Simulation summary

When thermal ALD of Mo on Mo(110) from MoI4, then CH3CH(CH3)OH (doses: 10 Pa for 2 s then 100 Pa for 10 s, with 5 s purges) is calculated with a mean-field microkinetic model on RPBE//rev-vdW-DF2 (worse than guessing on published processes) (remark: this model missed its lab check; unlimited, CVD-like growth from an endless supply of gas), the net Mo GPC at 200 °C is 0.67 atoms/nm², the net Mo GPC at 300 °C is 67 atoms/nm² and the net Mo GPC at 400 °C is 1600 atoms/nm².
When the MoSi₂ film grown by thermal ALD from sequential MoCl₄ and Si₂H₆ exposures, in that order, on Si-terminated tetragonal-phase MoSi₂(112) (doses: 10 Pa for 2 s then 100 Pa for 10 s, with 5 s purges) is calculated with a mean-field microkinetic model on r2SCAN+rVV10//rev-vdW-DF2 (worse than guessing on published processes) (remark: this model missed its lab check; some by-products' volatility is assumed; saturation is unsure, as dense layers rebuild the surface; no growth of MoSi2; that may be false, as this functional puts deposition too far uphill), the net Mo GPC at 200 °C is 0.00 atoms/nm², the net Si GPC at 200 °C is 0.00 atoms/nm², the net Mo GPC at 300 °C is 0.15 atoms/nm² and the net Si GPC at 300 °C is 0.094 atoms/nm².
We ran a mean-field microkinetic model on r2SCAN+rVV10//rev-vdW-DF2 (worse than guessing on published processes) on MoF₅/Si₂H₆ thermal ALD of Mo₃Si (MoF₅ dosed first) on Si-terminated Mo₃Si(110) (doses: 10 Pa for 2 s then 100 Pa for 10 s, with 5 s purges) (remark: this model missed its lab check; growth from the precursor alone may be false; some by-products' volatility is assumed; saturation is unsure, as dense layers rebuild the surface; self-limited growth, off the film's composition; the amount may depend on the film's assumed reach; the outcome rests on a by-product's vapour pressure, which is very unsure) and found that its net Mo GPC at 200 °C is 17 atoms/nm² and its net Si GPC at 200 °C is 34 atoms/nm².